Q: What does r2SCAN meta-GGA give for the (001) surface of ScMnFe (Imma) (ending in half a plane of Mn over Sc)?
A: The work function φ is 3.14 eV.

Task: estimate the r2SCAN meta-GGA result for a (001) slab of U₂W₃Si₄ (P2₁/c, monoclinic) (terminated by W over U).
Answer: work function φ 3.47 eV

Task: estimate the r2SCAN meta-GGA result for a (011) slab of CaCuRhO₄ (Imma, orthorhombic) (terminated by half a layer of O over O and Cu₂Rh).
Answer: work function φ 5.22 eV

Q: What does r2SCAN meta-GGA give for the (101) surface of SrMgGa3 (I-4m2) (ending in half a plane of Sr over Ga)?
A: The work function φ is 3.09 eV.

Task: estimate the r2SCAN meta-GGA result for a (100) slab of ZrRhSi (Pnma, orthorhombic) (terminated by Zr over Rh).
Answer: work function φ 2.67 eV

Task: estimate the r2SCAN meta-GGA result for a (111) slab of C1b MnPtSb (terminated by Sb over Pt).
Answer: work function φ 4.76 eV

Task: estimate the r2SCAN meta-GGA result for a (201̄) slab of Er₃FeSi₃ (C2/m, monoclinic) (terminated by Er over Er₂Si).
Answer: work function φ 2.62 eV

Task: estimate the r2SCAN meta-GGA result for a (001) slab of Ca₄YIn₅ (P4/mmm, tetragonal) (terminated by In over Y).
Answer: work function φ 4.05 eV

Task: estimate the r2SCAN meta-GGA result for a (0001) slab of Sc₃Rh₃GeAs₂ (P6̄2m, hexagonal) (terminated by Rh₃As₂ over Sc₃Ge).
Answer: work function φ 5.39 eV

Q: What does r2SCAN meta-GGA give for the (21-30) surface of Nb3S4 (P63/m) (ending in S over Nb, S, half a plane of S, S, Nb and Nb)?
A: The work function φ is 5.07 eV.

Q: What does r2SCAN meta-GGA give for a (112) slab of MgAu₅Ga (P4/mmm, tetragonal) (terminated by 2 Au over MgAuGa)?
A: The work function φ is 4.79 eV.

Task: estimate the r2SCAN meta-GGA result for a (0001) slab of PdAuBi₂ (P3̄m1, trigonal) (terminated by Bi over Pd).
Answer: work function φ 4.23 eV

Task: estimate the r2SCAN meta-GGA result for the (010) surface of SrCaSnN (Cmcm) (ending in Sn over Sn).
Answer: work function φ 4.68 eV

Q: What does r2SCAN meta-GGA give for a (0001) slab of AgInSe₂ (R3̄m, rhombohedral) (terminated by half a layer of Ag over Se)?
A: The work function φ is 4.33 eV.

Task: estimate the r2SCAN meta-GGA result for a (110) slab of HfZr₃N₄ (Pm3̄m, cubic) (terminated by half a layer of Zr₂N₂ over HfZrN₂).
Answer: work function φ 2.44 eV

Task: estimate the r2SCAN meta-GGA result for a (210) slab of V₃As₂ (P4/m, tetragonal) (terminated by V over 2 V and VAs₂).
Answer: work function φ 3.78 eV

Task: estimate the r2SCAN+rVV10 result for a (0001) slab of La₃MgBi₅ (P6₃/mcm, hexagonal) (terminated by half a layer of MgBi₂ over La₃Bi₃).
Answer: work function φ 3.94 eV

Task: estimate the r2SCAN meta-GGA result for a (011̄2) slab of Cr₂AlC (R3m, rhombohedral) (terminated by Cr over C, Cr and Al).
Answer: work function φ 4.08 eV

Task: estimate the r2SCAN meta-GGA result for a (100) slab of Y₅MgCu₄ (P4/mmm, tetragonal) (terminated by 5 Y over MgCu₄).
Answer: work function φ 3.21 eV

Q: What does r2SCAN meta-GGA give for a (311) slab of Sr₂YbReO₆ (Fm3̄m, cubic) (terminated by SrO (out of SrO₂) over O)?
A: The work function φ is 2.52 eV.

Q: What does r2SCAN meta-GGA give for a (100) slab of YFe₄Al₈ (I4/mmm, tetragonal) (terminated by Al over Al and 4 Fe)?
A: The work function φ is 4.36 eV.

Task: estimate the r2SCAN meta-GGA result for a (110) slab of Sc₂AuZn (P4/mmm, tetragonal) (terminated by AuZn over 2 Sc).
Answer: work function φ 4.31 eV

Task: estimate the r2SCAN meta-GGA result for a (110) slab of TaW₇ (Im3̄m, cubic) (terminated by TaW₃ over 4 W).
Answer: work function φ 4.81 eV

Q: What does r2SCAN meta-GGA give for the (0001) surface of SrAlSi (P-6m2) (ending in Sr over AlSi)?
A: The work function φ is 3.08 eV.